Calculated properties

When a substitutional Zr impurity at the Ta site (Zr_Ta) in ordered Ta0.5Nb0.5Co3 (P4/mmm) (1-in-4 replacement) is calculated with DFT (PBE), the substitution energy is 0.30 eV.
When a substitutional Mg impurity at the Al site (Mg_Al) in zinc-blende AlP (F-43m) (1-in-16 replacement) is calculated with DFT (r2SCAN) (remark: doubtful: it includes the strain energy of another functional's geometry), the substitution energy is 1.42 eV.
When a substitutional Se impurity at the C site (Se_C) in Mo3TiC2N2 (P-3m1) (1-in-8 replacement) is calculated with DFT (r2SCAN) (remark: doubtful: it includes the strain energy of another functional's geometry), the substitution energy is 2.47 eV.
When a substitutional Te impurity at the Sb site (Te_Sb) in ordered AlP0.5As0.25Sb0.25 (R3m) (1-in-4 replacement) is calculated with DFT (PBE), the substitution energy is 0.06 eV.
When a substitutional As impurity at the Ge site (As_Ge) (site 2 of 5) in ordered Ge0.625Si0.375 (P3m1) (1-in-20 replacement) is calculated with DFT-LDA, the substitution energy is 0.44 eV.
We ran DFT (PBE) on a substitutional In impurity at the Cd site (In_Cd) (site 3 of 6) in Cd6S5Se (P3m1) (1-in-18 replacement) and found that its substitution energy is 0.68 eV.
When Si substituting for Sb (next to 3 Al and 1 In) in InAlSb2 (R3m) (1 in 14) is calculated with DFT (PBEsol) (remark: doubtful), the substitution energy is 0.91 eV.
When a substitutional Ag impurity at the Cu site (Ag_Cu) in orthorhombic CuLa2O4 (1-in-4 replacement) is calculated with DFT (PBE), the substitution energy is 1.49 eV.